DFT results

We ran DFT (PBEsol) on orthorhombic ordered AlP₀.₅As₀.₅ [Pmn2₁, #31] and found that its lattice constant a is 3.946 Å, its lattice constant b is 7.897 Å, its lattice constant c is 5.571 Å, its density is 3.058 g/cm³, its mean distance to the nearest neighbour is 2.392 Å and its shortest distance between two atoms is 2.374 Å.
When a (010) slab of monoclinic CuGaSSe [Cc, #9] (d_slab = 3.8 Å) is calculated with SevenNet-l3i5 (machine-learned potential), the surface energy is 0.29 J/m2.
When a (100) slab of orthorhombic PdNiSi₂ [Pmn2₁, #31] (d_slab = 5.1 Å) is calculated with DFT (PBEsol) (remark: doubtful), the density of states within about 0.2 eV of the Fermi level is 0.378 states/eV per atom.
We ran HSEsol on a neutral P vacancy (next to 4 Al) in orthorhombic InGaAl₄P₆ [C222, #21] (supercell size: 24 atoms) and found that its calculated widest gap near the Fermi level is 1.177 eV and its calculated gap between filled and empty levels is 0.000 eV.
When a neutral Se vacancy in a sheet of ordered SnS₁.₅Se₀.₅ (supercell size: 36 atoms) is calculated with HSE03, the electron affinity is 5.00 eV.
We ran HSE06@PBE on orthorhombic ordered Sn₀.₅Ge₀.₅O₂ [Cmmm, #65] and found that its calculated band gap is 2.34 eV.
When a 2D form of Cd₄I₃Br₃Cl₂ is calculated with r2SCAN meta-GGA (remark: doubtful), the electron affinity is 3.61 eV.
When a (100) slab of tetragonal LaSi₂TaO₈ [I-4m2, #119] (d_slab = 3.4 Å) is calculated with DFT (PBE), the ionization potential is 6.70 eV.
When orthorhombic ordered AlP₀.₂₅As₀.₇₅ [Pmm2, #25] is calculated with RPBE, the volume is 23.4 Å³/atom.
We ran DFT (PBE) on a (110) slab of triclinic GeCSi₄ [P-1, #2] (d_slab = 13.8 Å) and found that its surface energy is 1.87 J/m2.
When a neutral Se interstitial in WSe2 [P63/mmc] (under -1.2% of biaxial strain in the (0001) plane, 24-atom cell) is calculated with PBE+D3(BJ), the largest shift of a host atom is 0.326 Å.
When monoclinic Co₃Ni₂ [C2/m, #12] is calculated with DFT (PBEsol), the volume is 10.4 Å³/atom.